DFT results

r2SCANh gives C$_{12}$H$_{14}$N$_4$O$_2$ (P2$_1$/c) (at 1.5 GPa) a computed band gap of 4.00 eV.